First-principles data

## monoclinic HfO2 (P21/c, #14), vacancy-hydrogen pair (V_O–H_i), S = 1/2 center of charge -2 and roughly C1 symmetry, on the O site coordinated by 4 Hf at 2.20 Å on average
HSE06 results
summed spin population Σρ(H): 0.01 electrons
summed spin population Σρ(Hf): 0.69 electrons
summed spin population Σρ(O): 0.29 electrons

## alpha-quartz SiO2 (P3221), P on Si's site next to interstitial H, charge +1, spin 1/2, about C1 symmetry
DD-PBE0 on HSE06 geometries results
remark: this charge is never the stable one
summed spin population Σρ(H): 0.00 electrons
summed spin population Σρ(O): 0.38 electrons
summed spin population Σρ(P): 0.61 electrons
summed spin population Σρ(Si): 0.01 electrons

## monoclinic ZrO2 (P21/c), interstitial H next to interstitial H, charge +1, spin 1/2, about C1 symmetry
r2SCAN on HSE06 geometries results
remark: this charge is never the stable one
summed spin population Σρ(H): 0.01 electrons
summed spin population Σρ(O): 0.29 electrons
summed spin population Σρ(Zr): 0.70 electrons